DFT results

crystal & case & method & remark & lattice thermal conductivity κ$_{L}$ at 300 K with the defect modeled as a massless force-constant perturbation [W/(m·K)] \\
\hline
3C-SiC & As interstitial (As$_\text{i}$), defect charge +5, concentration 1e20 cm⁻³, carrier-phonon scattering not included & HSE06 (partly with r2SCAN force constants) + T-matrix and Boltzmann transport & the same calculation in r2SCAN missed its lab check on dopants that give free carriers; the defect's scattering is probably a little low; may not be converged in the phonon mesh & 274 \\